orthorhombic YScS₃ (yttrium scandium sulfide) (space group #62) by HSE => calculated least direct gap 2.95 eV, calculated band gap with spin-orbit coupling 2.75 eV
orthorhombic ZnAlCrS₄ (zinc aluminum chromium sulfide) (space group #74) by HSE => calculated least direct gap 2.66 eV
orthorhombic Ag2 O5 Si1 Zr1 (space group #62) by HSEsol => calculated least direct gap 2.82 eV, density 6.16 g/cm³, energy above competing phases 55 meV/atom
monoclinic Si1 Te1 (space group #14) by HSE => calculated least direct gap 0.64 eV